Computed values

interstitial H in a stack of monoclinic HfO2(010) between W(110) electrodes with 5.6 more O per nm², 3.3 Å into the electrode, measured from interface 1, 9.4×10¹³/cm²
functional: DFT-HSE06
remark: one site in one model
Bader charge on H: -0.58 e

H on Se's site in free-standing monolayer PdSe2 (pentagonal)
functional: DFT-HSE06
remark: such sites, shapes and spins missed their lab check
Q_B(H) at q = 0: -0.07 e
total magnetic moment (spin only) in charge state -1: 0.0 μB
minimum H–Pd distance for defect charge -1: 1.66 Å
Q_B(H) at q = -1: -0.11 e

arsenic(III) selenide (As₂Se₃) (#12), H at an interstitial site (Hᵢ)
functional: r2SCAN+rVV10
net atomic charge of H from Bader analysis, defect charge state +1: -0.03 e
net atomic charge of H from Bader analysis, defect charge state -1: -0.03 e

indium(III) antimonide (InSb), H at an interstitial site (Hᵢ)
functional: r2SCAN+rVV10
net atomic charge of H from Bader analysis, defect charge state +1: -0.38 e

interstitial H in a heterostructure of monoclinic HfO₂(010) between Mo(110) electrodes, 3.2 Å into the electrode, measured from interface 1, 9.4×10¹³/cm²
functional: DFT-PBEsol
remark: one site in one model
Bader charge on H: -0.49 e

α-TeO2 (P41212), H on O's site
functional: DFT-r2SCAN
net atomic charge of H from Bader analysis, defect charge state +1: -0.29 e
net atomic charge of H from Bader analysis, defect charge state -1: -0.35 e

interstitial H in a stack of orthorhombic Hf0.5Zr0.5O2 between TiN(111) electrodes with 5.6 more O per nm², 2.6 Å into the electrode, measured from interface 1, 6.3×10¹³/cm²
functional: DFT-HSE06
remark: one site in one model; run without spin
Bader charge on H: -0.43 e

beta-moly disilicide, H at an interstitial site (Hᵢ)
functional: DFT-r2SCAN
remark: may be far off, from a poor partition
net atomic charge of H from Bader analysis, defect charge state +1: -0.61 e

hafnium dioxide (HfO₂) (#29), H at an interstitial site (Hᵢ)
functional: DFT-r2SCAN
net atomic charge of H from Bader analysis, defect charge state +1: 0.58 e
net atomic charge of H from Bader analysis, defect charge state -1: -0.54 e

tetragonal PbTiO3 (P4mm), interstitial H
functional: DFT-r2SCAN
net atomic charge of H from Bader analysis, defect charge state +1: 0.55 e
net atomic charge of H from Bader analysis, defect charge state -1: -0.38 e

GeSi3 (P-4m2), H on Ge's site, an ordered alloy
functional: DFT-r2SCAN
remark: may be far off, from a poor partition
net atomic charge of H from Bader analysis, defect charge state 0: -0.69 e
net atomic charge of H from Bader analysis, defect charge state -1: -0.69 e

interstitial H in a heterostructure of monoclinic HfO₂(010) between Pt(111) electrodes, 3.8 Å into the electrode, measured from interface 1, 9.4×10¹³/cm²
functional: LAK
remark: one site in one model; only metastable here; run without spin
Bader charge on H: -0.07 e

CdI2-type hafnium disulphide, S-site H (H_S)
functional: r2SCAN+rVV10
net atomic charge of H from Bader analysis, defect charge state +1: -0.65 e

indium(III) arsenide (InAs), H at an interstitial site (Hᵢ)
functional: r2SCAN+rVV10
net atomic charge of H from Bader analysis, defect charge state +1: -0.32 e

cubic Sc2O3 (Ia-3), interstitial H
functional: DFT-r2SCAN
net atomic charge of H from Bader analysis, defect charge state +1: 0.60 e
net atomic charge of H from Bader analysis, defect charge state -1: -0.61 e

disilicon dinitride oxide (Si₂ON₂) (#36), O-site H (H_O)
functional: DFT-r2SCAN
remark: this charge state isn't settled
net atomic charge of H from Bader analysis, defect charge state -2: -0.72 e

ferroelectric LiTaO3 (R3c), interstitial H
functional: DFT-r2SCAN
net atomic charge of H from Bader analysis, defect charge state +1: 0.61 e
net atomic charge of H from Bader analysis, defect charge state -1: -0.43 e

zircon-type ZrSiO₄, H at an interstitial site (Hᵢ)
functional: DFT-r2SCAN
net atomic charge of H from Bader analysis, defect charge state +1: 0.64 e
net atomic charge of H from Bader analysis, defect charge state -1: -0.75 e

wurtzite BeO (P63mc), interstitial H
functional: DFT-r2SCAN
net atomic charge of H from Bader analysis, defect charge state +1: 0.57 e
net atomic charge of H from Bader analysis, defect charge state -1: -0.84 e